r²SCAN predicts that an O atom (bonded to 2 In and 1 Ga; 2.76 Å from the defect) at an O vacancy (charge 0; the missing O was bonded to 1 In, 1 Ga and 1 Zn; nearest metals Zn at 1.7 Å, In at 1.7 Å, Ga at 2.8 Å, In at 3.1 Å and Ga at 3.3 Å) in low-density amorphous structure of InGaZnO$_4$ at 5.24 grams per cubic centimetre (remark: not checked against measurements; a learned potential made the glass; with the core hole its sign may differ) has an initial-state O 1s binding-energy shift (relative to its element's mean in the defect-free film) of -0.32 eV and an initial-state O 1s binding-energy shift (relative to the same atom without the defect) of -0.11 eV.